DFT results

Compound, Space group, Theory, Result
HfGe2TiO8, Cmmm, DFT (r2SCAN), shear modulus (Hill average) 130.1 GPa; Young's modulus (Hill average) 330.6 GPa; Poisson's ratio (Hill average) 0.271; longitudinal speed of sound in a polycrystal 7.897 km/s; transverse speed of sound in a polycrystal 4.426 km/s
ScRuRh2B, P4/mmm, MACE-MPA-0 (machine-learned potential), shear modulus (Hill average) 85.19 GPa; Young's modulus (Hill average) 223.5 GPa; elastic constant C11 363.5 GPa; elastic constant C12 109.6 GPa; elastic constant C13 116.5 GPa; elastic constant C33 367.9 GPa